We ran r2SCAN ΔSCF on an N atom (bonded to 4 Ti at 2.04 to 2.20 Å and 1 Hf at 2.30 Å; 2.1 Å from the defect's centre; in the electrode's outer plane against the amorphous HfO2) at a Ti vacancy (in the electrode's outer plane against the amorphous HfO2) in a stack of metal-insulator-metal stack of amorphous HfO₂ and amorphous SiO₂ with TiN(001) electrodes (oxygen excess of 1.7 nm⁻²) (remark: atoms' shifts narrowly missed their lab check; one small model of the interface; the stack has a lower, rebuilt form) and found that its core-level N 1s binding energy (from the Fermi level, calibrated to one measured line) is 396.55 eV and its core-level N 1s binding-energy shift (relative to the mean line inside the electrode without the defect) is -0.63 eV. When an N atom (bonded to C and N, and to Zr of the surface) of intact adsorbed 1,2,4-triazole on hydroxylated monoclinic ZrO2(-111), with 4.5 bridging OH per nm² (coverage 0.75 per nm²) is calculated with r2SCAN ΔSCF on r2SCAN+rVV10 geometries (remark: its lab check passed, but had no case like this), the core-level N 1s binding energy (from the vacuum level of the adsorbate-free surface, calibrated to one measured line) is 405.09 eV. When a surface N atom (bonded to 4 Si; 1.9 Å below the adsorbate-free surface's top heavy atom; one of 2 alike) beside reacted AlCl3 (split into AlCl (on N) and 2 × Cl (on Si)) on bare (101̄0) face of beta-Si₃N₄ (coverage 0.76 per nm²) is calculated with HSE06 ΔSCF on r2SCAN+rVV10 geometries (remark: its lab check passed, but had no case like this; other products may be lower), the core-level N 1s binding energy (from the vacuum level of the adsorbate-free surface, calibrated to one measured line) is 403.99 eV and the core-level N 1s binding-energy shift (relative to the substrate's own line) is 0.40 eV. When an N atom (in C4H12HfN2; bonded to 2 C and Hf, and to Ti of the surface) of the adsorbed product of the step Hf(NMe2)3* → Hf(NMe2)2* + NMe2* (earlier: Hf(NMe2)4 dissociates at its bond to NMe2) on bare TiN(100) (coverage 0.86 per nm²) is calculated with r2SCAN ΔSCF on r2SCAN+rVV10 geometries (remark: its lab check passed, but had no case like this; the program warned about the relaxation's electronic state; the product may have lower forms), the core-level N 1s binding energy (from the Fermi level, calibrated to one measured line) is 398.94 eV, the core-level N 1s binding-energy shift (relative to the substrate's own line) is 1.72 eV, the initial-state part of the N 1s shift (relative to the substrate's own line) is 0.55 eV and the final-state (screening) part of the N 1s shift (relative to the substrate's own line) is 1.17 eV. When an N atom (in C8H24N4Ta; bonded to 2 C and Ta, and to Si of the surface) of reacted Ta(NMe2)5 (split into C8H24N4Ta (on Ni and Si) and C2H6N (on Ni and Si)) on pristine NiSi(010) in the Pnma setting with b as the smallest lattice parameter (coverage 0.44 per nm²) is calculated with r2SCAN ΔSCF on r2SCAN+rVV10 geometries (remark: its lab check passed, but had no case like this; the thin slab distorts; the surface is metastable, as it has a lower form; other products may be lower), the core-level N 1s binding energy (from the Fermi level, calibrated to one measured line) is 399.72 eV. We ran HSE06 ΔSCF on r2SCAN+rVV10 geometries on a surface N atom (bonded to 2 H and Si, and to Ga of the adsorbate; donating an H bond to N; 0.1 Å below the adsorbate-free surface's top heavy atom) beside intact adsorbed GaMe3 on (NH₂ + H)/Si(100)-(2×1) (one pair per dimer, all NH₂ on one side of the row) (coverage 0.85 per nm²) (remark: its lab check passed, but had no case like this) and found that its core-level N 1s binding energy (from the vacuum level of the adsorbate-free surface, calibrated to one measured line) is 402.99 eV. We ran r2SCAN ΔSCF on r2SCAN+rVV10 geometries on an N atom (in C2H7NSi; bonded to 2 C and Si; accepting an H bond from O) of the adsorbed product of the step O-H* + O-SiH(NMe2)2* → (O)2SiH(NMe2)* + HNMe2 (earlier: SiH(NMe2)3 binds at O-H and loses NMe2 as HNMe2) on amorphous InGaZnO₄ surface at a coverage of 6.9 OH per nm² (coverage 0.86 per nm²) (remark: its lab check passed, but had no case like this; one small patch, and a learned potential made the glass; the surface is metastable, as it has a lower form; the product may have lower forms) and found that its core-level N 1s binding energy (from the vacuum level of the adsorbate-free surface, calibrated to one measured line) is 403.09 eV. When an N atom (bonded to 2 C and Zr, and to Ge of the surface; one of 2 alike) of intact adsorbed ZrCp(NMe2)3 on Ge(100)-p(2×2) (clean, buckled dimers) (coverage 0.78 per nm²) is calculated with r2SCAN ΔSCF on r2SCAN+rVV10 geometries (remark: its lab check passed, but had no case like this), the core-level N 1s binding energy (from the vacuum level of the adsorbate-free surface, calibrated to one measured line) is 404.15 eV. We ran PBEsol ΔSCF on r2SCAN+rVV10 geometries on an N atom (bonded to 2 C and W, and to Cu of the surface; one of 2 alike) of intact adsorbed W(NtBu)2(NMe2)2 on bare Cu(111) surface (coverage 0.67 per nm²) (remark: its lab check passed, but had no case like this) and found that its core-level N 1s binding energy (from the Fermi level, calibrated to one measured line) is 398.82 eV. We ran HSE06 ΔSCF on r2SCAN+rVV10 geometries on an N atom (bonded to C and N, and to Ti of the surface) of intact adsorbed 1,2,4-triazole on TiO₂(001) (anatase, hydroxylated, terminal OH at 4.7 nm⁻²) (coverage 0.78 per nm²) (remark: the real surface's full reconstruction is left out) and found that its core-level N 1s binding energy (from the vacuum level of the adsorbate-free surface, calibrated to one measured line) is 405.89 eV. When an N atom (in C6H18N3Zr; bonded to 2 C and Zr, and to Ga of the surface) of the adsorbed product of the step O-H* + Zr(NMe2)4 → O-Zr(NMe2)3* + HNMe2 on hydroxylated (010) face of beta-Ga₂O₃ bearing 5.8 terminal and 5.8 bridging OH groups per square nanometer (coverage 0.73 per nm²) is calculated with HSE06 ΔSCF on r2SCAN+rVV10 geometries (remark: its lab check passed, but had no case like this; the product may have lower forms), the core-level N 1s binding energy (from the vacuum level of the adsorbate-free surface, calibrated to one measured line) is 402.72 eV. We ran r2SCAN ΔSCF on r2SCAN+rVV10 geometries on an N atom (in CH5GaN; bonded to 2 H and Ga; accepting 2 H bonds from N) of the adsorbed product of the step N-GaMe2* + NH3 → N-GaMe(NH2)* + CH4 (earlier: GaMe3 binds at N-H and loses Me as CH4) on GaN(101̄0) with one NH₂ adsorbed at each top-layer Ga site and one H at each top-layer N site (coverage 1.01 per nm²) (remark: its lab check passed, but had no case like this; the product may have lower forms) and found that its core-level N 1s binding energy (from the vacuum level of the adsorbate-free surface, calibrated to one measured line) is 402.02 eV, its core-level N 1s binding-energy shift (relative to the substrate's own line) is 0.95 eV, its initial-state part of the N 1s shift (relative to the substrate's own line) is -0.54 eV and its final-state (screening) part of the N 1s shift (relative to the substrate's own line) is 1.49 eV. We ran PBEsol ΔSCF on r2SCAN+rVV10 geometries on an N atom (in C6H14NSi; bonded to 2 C and Si) of reacted SiH3(NiPr2) (split into C6H14NSi (on Pt) and 3 × H (on Pt)) on bare Pt(111) (coverage 0.94 per nm²) (remark: its lab check passed, but had no case like this; other products may be lower) and found that its core-level N 1s binding energy (from the Fermi level, calibrated to one measured line) is 397.94 eV. We ran PBEsol ΔSCF on r2SCAN geometries on an N atom (bonded to 6 Ti at 2.05 to 2.20 Å; bonded to the added Ti; in the electrode's outer plane) at Ti on Si's site (2.1 Å into the amorphous SiO2 from the electrode's outer plane) in a stack of amorphous SiO2 between TiN(001) electrodes with 1.7 more O per nm² (remark: atoms' shifts narrowly missed their lab check; one small model of the interface) and found that its core-level N 1s binding energy (from the Fermi level, calibrated to one measured line) is 397.58 eV, its core-level N 1s binding-energy shift (relative to the mean line inside the electrode without the defect) is 0.14 eV, its initial-state part of the N 1s shift (relative to the mean line inside the electrode without the defect) is 0.11 eV and its final-state (screening) part of the N 1s shift (relative to the mean line inside the electrode without the defect) is 0.03 eV. We ran r2SCAN ΔSCF on r2SCAN+rVV10 geometries on an N atom (bonded to 2 C and Hf, and to Si of the surface; one of 3 alike) of intact adsorbed Hf(NMe2)4 on clean (112̄0) surface of the 4H polytype of SiC (coverage 0.93 per nm²) (remark: its lab check passed, but had no case like this; partly dissociated, with a bond stretched by over 18%) and found that its core-level N 1s binding energy (from the vacuum level of the adsorbate-free surface, calibrated to one measured line) is 405.04 eV. We ran r2SCAN ΔSCF on r2SCAN+rVV10 geometries on an N atom (in a molecule with no bond to the surface; bonded to 2 H and C) of intact adsorbed aniline on Ru(0001), with a full layer of H in fcc hollows (coverage 0.99 per nm²) (remark: its lab check passed, but had no case like this) and found that its core-level N 1s binding energy (from the Fermi level, calibrated to one measured line) is 399.01 eV.